crystal  space group  case  method  remark  result
2H-MoTe2 (P63/mmc) with P on 1.56% of the Te sites (4.1×10²⁰ cm⁻³)  -  bulk layered crystal, periodic array of neutral dopants, at the undoped r2SCAN+rVV10 lattice, no spin-orbit coupling  LAK on r2SCAN+rVV10 geometries  not checked against measurements  shift of the conduction band edge on doping (aligned at the host's cores) 0.026 eV; spectral weight kept by the conduction band edge 97 %; share of the conduction band edge on P 0.3 %; spin splitting of the conduction band edge (minority minus majority) 0.017 eV
gaseous TiCl(NH2)3  -  name: triamidochlorotitanium  G0W0@ωB97X-D3(BJ)//ωB97X-D3(BJ)  not checked against measurements  binding energy of occupied level 7 (counted from the highest, with levels of like energy grouped) 23.4 eV; binding energy of occupied level 8 (counted from the highest, with levels of like energy grouped) 26.0 eV
amorphous hydrogenated silicon carbide (a-SiC:H) containing 42 at.% hydrogen (Si40C44H60 model)  -  reaction Si-C + H2S → Si-SH + H-C of one molecule with one Si-C bond, one reaction site selected for a low transition state, bond length 1.9 Å, 4 C on the attacked Si, 4 Si on the leaving C, angles to that bond at C of 86°, 121° and 122°  r2SCAN+rVV10  not checked against measurements; the glass is a bond-switching model  energy of the molecule beside the bond before it reacts (relative to the free gas and the empty glass) 0.30 eV
monoclinic HfO2  -  Sc_Hf–Zr_Hf complex, charge +1, spin 1, about C1 symmetry, nucleus: O with 3 Hf at 2.04 to 2.21 Å, 2.63 Å from the atom with the most spin  r2SCAN on HSE06 geometries  -  quadrupole coupling eQVzz/h of ¹⁷O -1.82 MHz; net spin on the atom (in its Voronoi cell) 0.101 electrons
monoclinic P21/c HfO2 co-doped with Sr (6.25%) and W (6.25%) on the cation sublattice  -  relaxed lattice parameters and positions (zero stress), one Hf28Sr2W2O64 SQS, no configurational averaging  DFT (PBEsol)  not checked against measurements  mean optical permittivity 5.09
Ru-doped Σ3 (112)[1-10] symmetric tilt grain boundary of fcc Ir  -  solute coverage of 1.38 nm⁻²  r2SCAN meta-GGA  this method missed its lab check; the solute's site lies off the boundary plane  segregation energy from its most stable site in bulk Ir (negative if bound) (most stable site) 0.02 eV
bixbyite In2O3  -  Os_In, charge +2, spin 3/2, on the In site with 6 O at a mean 2.18 Å, about S6 symmetry, nucleus: In with 6 O at 2.11 to 2.24 Å, 3.86 Å from the atom with the most spin, mean of 6 alike  r2SCAN on HSE06 geometries  -  quadrupole coupling eQVzz/h of ¹¹⁵In -133 MHz; net spin on the atom (in its Voronoi cell) 0.003 electrons
Cl adsorbed on free-standing single-layer 2H-WTe2  -  -  rev-vdW-DF2  not checked against measurements  formation energy when neutral (from Cl2 gas) -0.17 eV
HfZrO4  Pc  Si on Hf's site next to Ta on Hf's site, polar orthorhombic phase, Hf and Zr in alternate (001) planes, charge 0, spin 1/2, about C1 symmetry, nucleus: O with 1 Ta at 2.10 Å, 2 Zr at 2.15 to 2.20 Å and 1 Hf at 2.26 Å, 2.1 Å from the atom with the most spin  PBEsol on HSE06 geometries  this charge is never the stable one  isotropic ¹⁷O hyperfine coupling a 1.59 MHz; axial ¹⁷O hyperfine coupling b (A∥ = a + 2b) -3.27 MHz; net spin on the atom (in its Voronoi cell) 0.040 electrons
cubic Y2O3  Ia-3  N_O–H_i complex, charge -1, spin 1/2, about C1 symmetry, nucleus: N with 1 H at 1.03 Å and 4 Y at 2.32 to 2.43 Å, part of the defect, 2.43 Å from the atom with the most spin  PBEsol on HSE06 geometries  this charge is never the stable one  isotropic ¹⁴N hyperfine coupling a 3.99 MHz; axial ¹⁴N hyperfine coupling b (A∥ = a + 2b) 0.20 MHz; quadrupole coupling eQVzz/h of ¹⁴N 2.39 MHz; net spin on the atom (in its Voronoi cell) 0.005 electrons
alpha-cristobalite SiO2 (101) surface carrying 4.9 × 10¹⁴ single silanols/cm²  -  band of the Si-O stretch of OH bonded to Si (mixed with the motion of the slab's own bonds; bend of OH bonded to Si; 2 modes per cell) at the reacting site before the step O-SiMe3* + InMe3 → O-InMe2* + SiMe4 (earlier: SiMe3(NMe2) binds at O-H and loses NMe2 as HNMe2), A_cell = 1.6 nm²  r2SCAN+rVV10  -  mean length of the stretching bonds 1.624 Å; Cartesian force constant between the bond's two atoms (along the bond) 27.3 eV/Å²; share of the named motion in the band 58 %
hydroxylated (1-102) surface of α-Al2O3 at OH coverages of 4.1 nm⁻² (terminal) and 4.1 nm⁻² (bridging)  -  band of the bend of OH bonded to three Al (the higher in wavenumber of 2 such; 4 modes per cell) at the reacting site before the step O-H* + HfCl4 → O-HfCl3* + HCl, A_cell = 1.2 nm²  rev-vdW-DF2  not checked against measurements  infrared intensity (per cell, field normal to the surface) 4.7 km/mol
reaction Hf(NH2)CpCl* + H* → Hf(NH2)(Cp)* + HCl* on Hf/N-terminated HfN(100)  -  -  optB88-vdW//rev-vdW-DF2  the same calculation in rev-vdW-DF2 missed its lab check; freeing the products takes more than this barrier; probably too high; only an estimate, as no saddle converged; a reactant or product has no intact minimum  activation barrier from the separately adsorbed reactants 2.90 eV
Ta/N co-doped Hf0.5Zr0.5O2 (antipolar o-phase, Pbca, 12.5% Ta on cation sites, 6.25% N on anion sites)  -  relaxed lattice parameters and positions (zero stress), one Hf14Zr14Ta4O60N4 SQS, no configurational averaging  r2SCAN meta-GGA  not checked against measurements  shortest edge of the pseudocubic cell 5.007 Å; middle edge of the pseudocubic cell 5.072 Å; longest edge of the pseudocubic cell 5.233 Å
initially bare Si(100), with buckled dimers (p(2×2)), after adding 13.5 F per nm²  -  one impact of a neutral 35 eV Ar atom, incident along the normal, aimed at a point 0.1 Å from the highest Si atom, on a line that passes 1.30 Å from F 0.8 Å above the top and 1.50 Å from F 0.6 Å above the top, slab at 0 K, depths below the host's highest atom, negative above it  r2SCAN molecular dynamics  one trajectory, not a mean  depth of the projectile (at 53 fs) -1.53 Å; depth of the projectile (at 73.4 fs) -2.07 Å; depth of the projectile (at 92.7 fs) -2.64 Å; depth of the projectile (at 111.5 fs) -3.22 Å
one Sc atom on suspended single-layer 1H-WSe2 with a vacancy cluster of one W plus its six nearest-neighbour Se atoms  -  TS for passing through the sheet  r2SCAN+rVV10  -  deformation energy of the sheet 0.83 eV